rhombohedral C3CrTaW2 [R3m], pressurized to 3 GPa by r2SCAN meta-GGA -> volume 10.9 Å³/atom
monoclinic NbPd10V [C2/m] by BEEF-vdW -> net moment 0.13 μB/atom
rhombohedral IrNi2Sc4Zn [R-3m] by MACE-MPA-0 (machine-learned potential) (remark: without LO-TO splitting) -> top optical phonon 224 cm-1
LuBiO2 [R-3m] by MACE-MPA-0 (machine-learned potential) -> energy of formation -2.65 eV/atom
orthorhombic BiO2SeY [Cmcm], biaxially strained by +1.2% in the (100) plane by M06-SX -> computed band gap 2.46 eV
monoclinic ordered Cu2GeTe0.5S0.5Se2 [Cm], biaxially strained by -2% in the (010) plane by HSE06 hybrid DFT -> lattice constant a 6.743 Å, lattice constant b 12.03 Å, lattice constant c 12.80 Å, density 5.598 g/cm³, mean distance to the nearest neighbour 2.358 Å, shortest distance from Te to its first shell of neighbours 2.527 Å
HgSc4P4Te [R3m] by MACE-MPA-0 (machine-learned potential) -> volume 20.6 Å³/atom
PdO2F2 [P-1] by r²SCAN+D3(BJ) -> lattice constant a 4.684 Å, lattice constant b 5.403 Å, lattice constant c 5.650 Å, density 4.732 g/cm³, mean distance to the nearest neighbour 1.712 Å, shortest distance from O to its first shell of neighbours 1.293 Å
trigonal Al2B2MoNb3 [P3m1] by PET-OMat-S (machine-learned potential) (remark: without LO-TO splitting) -> top optical phonon 651 cm-1
rhombohedral ordered Mg0.5Cd0.5S0.5Se0.5 [R3m] by DSH -> computed band gap 2.83 eV
monoclinic Mn3Pd7 [C2/m], NSP calculation by GGA-PBEsol -> lattice constant a 13.77 Å, lattice constant b 3.684 Å, lattice constant c 5.419 Å, density 11.19 g/cm³, mean distance to the nearest neighbour 2.520 Å
monoclinic AgMo4Ru5 [C2/m] by HISS -> density of states within about 0.2 eV of the Fermi level 0.415 states/eV per atom
monoclinic C4Cl6Ge2O4Ru [P21/c], pressurized to 2 GPa by HSEsol -> computed smallest direct gap 4.367 eV
triclinic C5H4N2O3Se2 [P-1] by HSE06+D3(BJ) -> mean electron mass 2.62 m_e
rhombohedral B4CCl6O [R3m] by MS-B86bl -> mean electron mass 3.03 m_e
tetragonal N2ScSn [P4/mmm] by TM -> volume 12.6 Å³/atom
monoclinic O8ScTa2V [P2], biaxially strained by -3% in the (001) plane by r²SCAN+SOC -> largest spin moment on one atom 1.814 μB, largest orbital moment on one atom, in size 0.040 μB
monoclinic In4N3P [Cc] by r2SCAN meta-GGA -> density 6.212 g/cm³, mean distance to the nearest neighbour 2.214 Å, lattice constant a 7.355 Å, lattice constant b 12.90 Å, lattice constant c 7.019 Å, β of the conventional cell 121.3 °
trigonal CoMn2Pt5 [P3m1] by GGA-PBEsol -> volume 14.1 Å³/atom
cubic Xe [Im-3m], pressurized to 4 GPa by optB88-vdW -> volume 42.2 Å³/atom
trigonal Ba3Nb2O9Ti [P-3m1], pressurized to 10 GPa by r2SCAN meta-GGA -> lattice constant a 5.657 Å, lattice constant c 6.932 Å, density 6.826 g/cm³, mean distance to the nearest neighbour 2.160 Å, shortest distance from O to its first shell of neighbours 1.986 Å, longest distance from O to its first shell of neighbours 2.020 Å
C2HCl5 [Pnma], +2.4% uniaxial strain along [001] by r²SCAN+D3(BJ) -> mean electron mass 1.75 m_e
monoclinic NiPd2Sn4 [C2/m] by WC -> density of states within about 0.2 eV of the Fermi level 0.399 states/eV per atom
orthorhombic CuInS3Sn [Ama2] by r2SCAN meta-GGA -> computed band gap 0.95 eV